{"compound": "Ca5PdPt4", "space_group": "P4/mmm", "method": "r²SCAN", "width of the photon-energy range with hyperbolic dispersion [eV]": 0.00, "mean imaginary part of the interband dielectric function from 800 to 2500 nm": 46}
{"compound": "SrMg4Ir", "space_group": "Pmma", "method": "r²SCAN", "width of the photon-energy range with hyperbolic dispersion [eV]": 0.00, "mean imaginary part of the interband dielectric function from 800 to 2500 nm": 42}
{"compound": "Pd3Pt2Sb2", "space_group": "C2/m", "method": "r²SCAN", "width of the photon-energy range with hyperbolic dispersion [eV]": 0.00, "mean imaginary part of the interband dielectric function from 800 to 2500 nm": 37}
{"compound": "La2PdCuGe4", "space_group": "Amm2", "method": "r²SCAN", "width of the photon-energy range with hyperbolic dispersion [eV]": 0.00, "mean imaginary part of the interband dielectric function from 800 to 2500 nm": 40}
{"compound": "Mg5RhPt4", "space_group": "P4/mmm", "method": "r²SCAN", "width of the photon-energy range with hyperbolic dispersion [eV]": 0.00, "mean imaginary part of the interband dielectric function from 800 to 2500 nm": 44}
{"compound": "BaSr2SnN", "space_group": "P4/mmm", "method": "r2SCAN+rVV10", "width of the photon-energy range with hyperbolic dispersion [eV]": 0.00, "mean imaginary part of the interband dielectric function from 800 to 2500 nm": 4.4}
{"compound": "La2ScAg3", "space_group": "P4/mmm", "method": "r²SCAN", "width of the photon-energy range with hyperbolic dispersion [eV]": 0.00, "mean imaginary part of the interband dielectric function from 800 to 2500 nm": 31}
{"compound": "Y6BiSe5", "space_group": "C2/m", "method": "r2SCAN+rVV10", "width of the photon-energy range with hyperbolic dispersion [eV]": 0.00, "mean imaginary part of the interband dielectric function from 800 to 2500 nm": 21}
{"compound": "Sc4AuGa3", "space_group": "P4/mmm", "method": "r²SCAN", "width of the photon-energy range with hyperbolic dispersion [eV]": 0.00, "mean imaginary part of the interband dielectric function from 800 to 2500 nm": 39}
{"compound": "La8PtSn2", "space_group": "C2/m", "method": "r²SCAN", "width of the photon-energy range with hyperbolic dispersion [eV]": 0.00, "mean imaginary part of the interband dielectric function from 800 to 2500 nm": 43}
{"compound": "Y4IrPd2", "space_group": "R-3m", "method": "r²SCAN", "width of the photon-energy range with hyperbolic dispersion [eV]": 0.00, "mean imaginary part of the interband dielectric function from 800 to 2500 nm": 38}
{"compound": "Y6Ag5Sb", "space_group": "Immm", "method": "r²SCAN", "width of the photon-energy range with hyperbolic dispersion [eV]": 0.00, "mean imaginary part of the interband dielectric function from 800 to 2500 nm": 30}
{"compound": "SrRh2Ge", "space_group": "Cmcm", "method": "r²SCAN", "width of the photon-energy range with hyperbolic dispersion [eV]": 0.00, "mean imaginary part of the interband dielectric function from 800 to 2500 nm": 37}
{"compound": "Hf3Au2Zn4", "space_group": "C2/m", "method": "r²SCAN", "width of the photon-energy range with hyperbolic dispersion [eV]": 0.00, "mean imaginary part of the interband dielectric function from 800 to 2500 nm": 29}
{"compound": "LaYRh2", "space_group": "P4/mmm", "method": "r²SCAN", "width of the photon-energy range with hyperbolic dispersion [eV]": 0.00, "mean imaginary part of the interband dielectric function from 800 to 2500 nm": 36}
{"compound": "YZr2Rh3", "space_group": "P4/mmm", "method": "r²SCAN", "width of the photon-energy range with hyperbolic dispersion [eV]": 0.00, "mean imaginary part of the interband dielectric function from 800 to 2500 nm": 26}